According to harmonic transition-state theory on rev-vdW-DF2, the reaction SiH2I2* → SiHI2* + H* on Ni-terminated δ-Ni2Si(100) (axes b < a < c) (remark: this method missed its lab check on barriers; it probably has a faster way to split) has a log10 of the backward rate constant in s⁻¹ (300 °C, per site at unit coverages) of 8.7 and a log10 of the reaction probability per collision from the gas (300 °C) of 0.0.
According to r2SCAN + T-matrix and Boltzmann transport, Sb on In's site in wurtzite InN [P63mc] (charge +2, no free-carrier scattering, averaged over directions) (remark: this method missed its lab check on dopants that give free carriers; the defect's scattering is probably a little low) has a threshold defect concentration (lowering the lattice thermal conductivity at 300 K by 10%) of 1.7e+19 cm⁻³ and a threshold defect concentration (lowering the lattice thermal conductivity at 300 K by 50%) of 2.8e+20 cm⁻³.
At the HSE06 (relaxed in HSE06) level, an O vacancy in amorphous In-Ga-Zn oxide (In:Ga:Zn = 1:2:1) (171-atom sample no. 8, Fermi level at the conduction band minimum, against ½O2) (remark: a learned potential made the glass; not checked against measurements; the highest saddle's energy is only estimated; corrected for the glass's own relaxation) shows a lowest formation energy plus long-range migration barrier (charge +2) of 4.07 eV.
According to HSE06, the O_i-V_Ge associate in diamond-cubic Ge (at the measured lattice, charge -1, spin 1/2, about Cs symmetry, nucleus: Ge with 4 Ge at 2.45 to 2.49 Å, 4.3 Å from the atom with the most spin) (remark: probably depends on the cell's size; sensitive to the k-mesh) has a net spin on the atom (in its Voronoi cell) of 0.035 electrons, a net s spin on the atom (in its PAW sphere) of 0.005 electrons, a net p spin on the atom (in its PAW sphere) of 0.014 electrons and a net d spin on the atom (in its PAW sphere) of 0.001 electrons.